Simulation summary

According to rVV10, FeSi2 [P4/mmm] (-2% uniaxial strain along [001]) (remark: without LO-TO splitting) has a highest optical phonon frequency at Γ of 566 cm^-1.
At the r2SCAN meta-GGA level, Cd4SnSiO8 [I-4] (on the lattice of Zn4SnSiO8) shows a calculated Eg of 1.30 eV.
At the r2SCAN+D3(BJ) level, Lu3InC2F4 [Cm, No. 8] (remark: doubtful: it includes the strain energy of another functional's geometry) shows an E_f of -2.36 eV atom⁻¹.
At the DFT (PBEsol) level, wolframite-type MgWO4 [P2/c] (+1.12% shear strain between [100] and [010]) shows a strain energy per atom of 0.189 meV atom⁻¹ and a τ of 0.497 GPa.
At the DFT (PBEsol) level, ordered In0.4Ga0.6As0.2Sb0.8 [R3m, No. 160] (remark: without LO-TO splitting) shows a highest optical phonon frequency at Γ of 239 cm^-1.
At the DD-PBE0 level, O [C2/m] shows a calculated smallest direct gap of 3.074 eV.
According to r2SCAN meta-GGA, ordered TiAuCuIn0.5Al0.5 [P-4m2, No. 115] has an E_f of -0.32 eV atom⁻¹.
According to HSE06 hybrid DFT, ordered Mg0.5Zn0.5S0.75Te0.25 [P3m1, No. 156] (at 6 GPa) has a calculated Eg of 1.18 eV.